Simulation summary

elemental silicon-I, germanium at a substitutional site neighboring the chromium interstitial, charge +1, spin 5/2, about C2v symmetry, nucleus: Si with 4 Si at 2.33 to 2.35 Å, 4.82 Å from the atom with the most spin, mean of 2 alike by r²SCAN on HSE06 geometries (remark: the isotropic part lacks core polarization) => Fermi-contact hyperfine coupling a for silicon-29 -4.07 MHz, ²⁹Si anisotropic HFCC A_aniso (A∥ = A_iso + 2A_aniso) -0.31 MHz
4H-carborundum, boron-for-carbon substitution neighboring a carbon vacancy, 4H polytype, charge 0, spin 1/2, on the quasi-cubic site of C and the quasi-cubic site of C, about C1 symmetry, nucleus: Si with 3 C at 1.86 to 1.92 Å, 3.01 Å from the atom with the most spin by HSE06 hybrid DFT (remark: rough, as it's sensitive to the k-mesh; the isotropic part lacks core polarization) => Fermi-contact hyperfine coupling a for silicon-29 -47.3 MHz, ²⁹Si anisotropic HFCC A_aniso (A∥ = A_iso + 2A_aniso) -9.76 MHz
α-quartz SiO2 (P3221), vacancy of O next to a vacancy of Si, charge +1, spin 1/2, about C1 symmetry, nucleus: Si with 4 O at 1.57 to 1.90 Å, 1.9 Å from the atom with the most spin by DD-PBE0 on HSE06 geometries (remark: this charge is never the stable one; the isotropic part lacks core polarization) => Fermi-contact hyperfine coupling a for silicon-29 12.3 MHz, ²⁹Si anisotropic HFCC A_aniso (A∥ = A_iso + 2A_aniso) -1.03 MHz
β-Si3N4 (P63/m), interstitial Ti, charge 0, spin 1, about Ci symmetry, nucleus: Si with 4 N at 1.73 to 1.74 Å, 3.47 Å from the atom with the most spin, mean of 2 alike, the lower in isotropic coupling's size of 2 such by PBEsol on HSE06 geometries (remark: this charge is never the stable one; the isotropic part lacks core polarization) => Fermi-contact hyperfine coupling a for silicon-29 -4.57 MHz, ²⁹Si anisotropic HFCC A_aniso (A∥ = A_iso + 2A_aniso) 0.49 MHz